* BaCs2Mn4P4 (I4/mmm): HSE06 hybrid DFT theoretical band gap 1.2 eV
* AlN4TaTi (P4122): r2SCAN meta-GGA theoretical band gap 0.7 eV
* Ni3GaP3 (P63/mmc): r2SCAN+rVV10 theoretical band gap 0.0 eV
* ZrB2P2 (P-6m2): HSE06 hybrid DFT theoretical band gap 0.0 eV
* Al4As4CaCd7S8 (R3m): HSE06 hybrid DFT theoretical band gap 2.1 eV
* CaMgN4Zr2 (R-3m): r2SCAN meta-GGA theoretical band gap 1.1 eV
* Ge2IrO6 (P21/c): r2SCAN meta-GGA (remark: without spin-orbit coupling) theoretical band gap 0.2 eV
* BHO2 (P212121): HSE06 hybrid DFT theoretical band gap 9.0 eV
* Fe23O32 (P-4m2): r2SCAN+U theoretical band gap 0.2 eV
* BeO9V4 (P4/n): r2SCANh theoretical band gap 2.5 eV
* Ba3MoS6 (P1): r2SCAN meta-GGA theoretical band gap 0.4 eV
* Y2Zn2TaN5 (R-3m): r2SCAN meta-GGA theoretical band gap 1.0 eV
* anti-CdCl2-type Cs2O: HSE06 hybrid DFT theoretical band gap 1.9 eV [measured: band gap 2.0 eV (approximate)]
* B2O2S (C2): r2SCAN+rVV10 theoretical band gap 2.8 eV
* Al4Mg2SSe7 (R3m): HSE06 hybrid DFT theoretical band gap 2.1 eV
* AlCo8Si4 (R-3m): r2SCAN meta-GGA theoretical band gap 0.0 eV